DFT results

According to r²SCAN, triclinic Ba3SrCu2Se4 (P-1, #2) has a net magnetization of 0.00 μB per atom.